crystal	symmetry	system	method	result	expt.
Tm4Bi2UO12	#2	temperature: 300	Boltzmann equation in PET-OMat, on a structure that the potential relaxed and DFT didn't	orientationally averaged κph at T = 300 K from the BTE with MLIP force constants 2.52 W m-1 K-1; lattice thermal conductivity along the most conductive direction at 300 K from the Boltzmann transport equation with a machine-learned potential 2.88 W m-1 K-1; κL along the lowest-κ direction at 300 K (MLIP, BTE) 2.25 W m-1 K-1; highest-to-lowest directional ratio of lattice thermal conductivity κl at 300 K obtained by solving the BTE with a machine learning potential (MLP) 1.28; κL,avg (300 K, isotopically pure, BTE, MLIP) 2.52 W m-1 K-1; mean ratio of phonon linewidth to phonon frequency at 300 K from the Boltzmann equation with MLIP force constants 3.5 %	-
BaCa2GeF2	#164	-	DFT (r2SCAN)	D_calc 3.53 g/cm3; crystal binding energy relative to isolated atoms 4.37 eV atom⁻¹	-
KOCN	#57	-	DFT (r2SCAN)	D_calc 2.10 g/cm3; crystal binding energy relative to isolated atoms 5.11 eV atom⁻¹	-
TaAu4	#87	-	DFT (r2SCAN)	net magnetization 0.00 μ_B/atom	-
NaVMoO6	P1	-	hybrid DFT (HSE06)	theoretical electronic band gap 3.32 eV	-
Nb	#229	(211) slab	DFT (r2SCAN)	surface energy σ 2.53 J/m²	Nb (Im-3m): mean surface energy 2.1 J/m² (high temperature, printed temperature unit doubtful)
BiICl2	#62	-	r2SCAN+D3	enthalpy of formation -0.93 eV atom⁻¹	-
Cu3Te2Se	Pmmn	-	r2SCAN+rVV10	spectral width of the transparent region above the lowest plasmon frequency 0.00 eV; photon-energy span of the hyperbolic band 0.00 eV; C* 63; CIELAB lightness 81; a* 11; yellowness (b*) 62	-
KLiTe	#187	carriers: holes	full matrix elements in PBEsol, on HSE06's bands	full-matrix-element hole mobility 14 cm² V⁻¹ s⁻¹	-
LaNiSn3	#107	nonmagnetic calculation	DFT (r2SCAN)	V/N 24.1 Å³ per atom	-
Tl4Sn3O8	#164	-	DFT (r2SCAN)	V/N 21.0 Å³ per atom	-
CsHgScS3	#63	-	hybrid DFT (HSE06)	theoretical direct gap Eg^dir 2.98 eV	-